Calculated properties

crystal & symmetry & system & theory & remark & ⁷³Ge quadrupolar coupling constant [MHz] & Voronoi spin population of the atom [electrons] \\
\hline
rutile GeO2 & P42/mnm & N on O's site next to a vacancy of O, charge 0, spin 1/2, about C2v symmetry, nucleus: Ge with 1 N at 1.80 Å and 4 O at 1.82 to 1.93 Å, 3.65 Å from the atom with the most spin, mean of 2 alike & r2SCAN on HSE06 geometries & this charge is never the stable one & 60.8 & 0.135 \\